DFT results

compound	symmetry	method	remark	E_mix (ref. LaCd2 and LaZn2, both P6/mmm) [meV per atom]
LaZnCd	P63/mmc	DFT-PBEsol	doubtful: the cell and its end members may not have kept one structure	24.46